Simulation summary

reaction of HF with YF2(H2O)–OY(OH)2(H2O) (model compound for Y2O3) that cleaves the Y–O linkage in aqueous solution, 3 added explicit waters, c(etchant) = 1 mol/L, via initial addition of the new group to the metal | LC-ωPBE-D3(BJ)/SMD//B3LYP-D4 (remark: this method missed its lab check; the metal has fewer neighbors than in many solids, so may react far more easily than its film; the metal may hold too few waters; ωB97M-V's barriers on metals are below measured ones; forms with a further bridge, which can be much lower, were left out) | free energy of activation ΔG_act (25 °C, max. rise from reactants or any prior minimum) 28.5 kJ mol⁻¹ | per-bond log10 TST rate (rate in s⁻¹) for 1 M etchant at T = 25 °C 7.8
H3PO4-assisted Si-N hydrolysis step in aqueous etching of SiCN (modeled by the SiF3-NHSi(CH3)3 cluster), with 3 extra explicit water molecules and 1 M etchant, via an associative route other than the lowest route identified | ωB97M-V/SMD//B3LYP-D4 (remark: this method missed its lab check; ωB97M-V's Si-N barriers are far below those from measured etch rates) | free energy of activation ΔG_act (25 °C, max. rise from reactants or any prior minimum) 60.3 kJ mol⁻¹
the aqueous cleavage of the Si-Si bond of Si(OH)3-Si(GeH3)3 (a cluster model of SiGe) by F⁻, 3 further explicit waters, etchant at 1 mol/L, associative path | LC-ωPBE-D3(BJ)/SMD//B3LYP-D4 (remark: this method missed its lab check) | free energy of activation ΔG_act (25 °C, max. rise from reactants or any prior minimum) 56.1 kJ mol⁻¹ | per-bond log10 TST rate (rate in s⁻¹) for 1 M etchant at T = 25 °C 3.0
the aqueous oxidation of the Si-Si bond of SiH2(NH2)-SiH3 (a cluster model of silicon-rich nitride) by H2O2, 3 further explicit waters, etchant at 1 mol/L, an alternative to the lowest path found, multistep oxidation | ωB97M-V/C-PCM//B3LYP-D4 (remark: this method missed its lab check; rough, as a constrained structure stands in for a saddle; probably too high, as this functional overestimates saddles with a long O-O bond) | free energy of activation ΔG_act (25 °C, max. rise from reactants or any prior minimum) 82.6 kJ mol⁻¹
reaction of OH⁻ with SiF3-CH2Cl in water that breaks the Si-C bond (cluster model of an as-made or post-plasma low-k film), 3 additional explicit water molecules, 1 M etchant, associative mechanism | LC-ωPBE-D3(BJ)/SMD//B3LYP-D4 (remark: this method missed its lab check) | free energy of activation ΔG_act (25 °C, max. rise from reactants or any prior minimum) 129.2 kJ mol⁻¹ | per-bond log10 TST rate (rate in s⁻¹) for 1 M etchant at T = 25 °C -9.8
cleavage of the Si–N bond of the silicon nitride cluster model Si(NHSiH3)3-NH2 by NH3 in aqueous solution, 3 additional explicit water molecules, 1 M etchant, associative mechanism | PBE0-D3(BJ)/SMD//B3LYP-D4 (remark: this method missed its lab check; ωB97M-V's Si-N barriers are far below those from measured etch rates) | free energy of activation ΔG_act (25 °C, max. rise from reactants or any prior minimum) 72.7 kJ mol⁻¹ | per-bond log10 TST rate (rate in s⁻¹) for 1 M etchant at T = 25 °C 0.0
the aqueous cleavage of the Ga-N bond of Ga(OH)2(H2O)-NHGa(OH)2(H2O) (a cluster model of GaN) by acetic acid, 3 further explicit waters, etchant at 1 mol/L, a path on which the metal first binds the new group | PBE0-D3(BJ)/SMD//B3LYP-D4 (remark: this method missed its lab check; the metal has fewer neighbors than in many solids, so may react far more easily than its film; the metal may hold too few waters; ωB97M-V's barriers on metals are below measured ones; forms with a further bridge, which can be much lower, were left out) | free energy of activation ΔG_act (25 °C, max. rise from reactants or any prior minimum) 52.5 kJ mol⁻¹ | per-bond log10 TST rate (rate in s⁻¹) for 1 M etchant at T = 25 °C 3.6
aqueous-phase oxidation by the ClO⁻ anion of the Si-Si bond in Si(OH)2-Si on a silicon (100) surface modeled by an edge of a ten-atom silicon cage with H termination, 3 additional explicit water molecules, 1 M etchant, stepwise oxidation, alternative to the lowest pathway found | ωB97M-V/C-PCM//B3LYP-D4 (remark: this method missed its lab check; only the oxidant's O transfer was searched, and its Cl transfer may be much faster) | free energy of activation ΔG_act (25 °C, max. rise from reactants or any prior minimum) 42.3 kJ mol⁻¹
aqueous cleavage of the Si-O bond of Si(OH)2-O in the ring Si(OH)2O(SiH2O)4 (a cluster model of SiO2) by HO2⁻ (keeping its O-O bond), 3 additional explicit water molecules, 1 M etchant, associative mechanism | r²SCAN-D4/SMD//B3LYP-D4 (remark: this method missed its lab check) | free energy of activation ΔG_act (25 °C, max. rise from reactants or any prior minimum) 55.0 kJ mol⁻¹ | per-bond log10 TST rate (rate in s⁻¹) for 1 M etchant at T = 25 °C 3.2
the aqueous oxidation of the Si-Ge bond of Si(OH)3-Ge(SiH3)3 (a cluster model of SiGe) by HO2⁻, 3 further explicit waters, etchant at 1 mol/L, multistep oxidation | ωB97M-V/SMD//B3LYP-D4 (remark: this method missed its lab check; another path, with a much lower barrier, may be taken instead; ωB97M-V's barriers for Ge and SiGe are far above those from measured etch rates) | free energy of activation ΔG_act (25 °C, max. rise from reactants or any prior minimum) 47.0 kJ mol⁻¹ | per-bond log10 TST rate (rate in s⁻¹) for 1 M etchant at T = 25 °C 4.6
Si-O bond-breaking step in the acid hydrolysis of borosilicate glass by aqueous H3O⁺ (cluster model SiF3-OB(OH)2), 3 additional explicit water molecules, 1 M etchant, associative mechanism | ωB97M-V/SMD//B3LYP-D4 (remark: this method missed its lab check; probably too high, as the hydronium must stay beside the bond) | free energy of activation ΔG_act (25 °C, max. rise from reactants or any prior minimum) 58.0 kJ mol⁻¹ | per-bond log10 TST rate (rate in s⁻¹) for 1 M etchant at T = 25 °C 2.6 | Eyring log(k_2/M⁻¹ s⁻¹) per bond at 25 °C and infinite dilution 2.6
wet-etch step in which HF and H3O⁺ in water jointly break the Si-Ge bond of the SiGe cluster model SiH2(GeH3)-GeH3, 3 additional explicit water molecules, 1 M preassociated etchant, associative pathway | ωB97M-V/SMD//B3LYP-D4 (remark: this method missed its lab check; ωB97M-V's barriers for Ge and SiGe are far above those from measured etch rates) | free energy of activation ΔG_act (25 °C, max. rise from reactants or any prior minimum) 128.7 kJ mol⁻¹ | log10 of the reaction rate per bond in 1/s from the Eyring equation at 25 °C with the preassociated etchant complex at 1 M -9.8